Computed values

Task: estimate the HSE06 result for Au substituting for Pt in Pt2Ni3Cu5 in P-6m2 (25% Au) (remark: doubtful: the cells may be in different spin or electronic states, so their differences needn't come from the stated change).
Answer: density of states within about 0.4 eV of the Fermi level 0.237 states/eV per atom and net spin moment of the cell 6.529 μB

Task: estimate the r²SCAN result for a neutral vacant Ba site in tetragonal Ba₂WAlO₆ in I4/mmm, no. 139 (30-atom cell).
Answer: density of states within about 0.4 eV of the Fermi level 0.345 states/eV per atom

Task: estimate the r2SCAN+SOC result for monoclinic NbTi₅C₆ in C2/m, no. 12.
Answer: density of states within about 0.4 eV of the Fermi level 0.199 states/eV per atom

Q: What does SOGGA11 give for a Zn-on-Ga substitution (4-fold site) in monoclinic Y₂PdGa₂ in C2/m, no. 12 (12.5% Zn)?
A: The density of states within about 0.4 eV of the Fermi level is 0.689 states/eV per atom.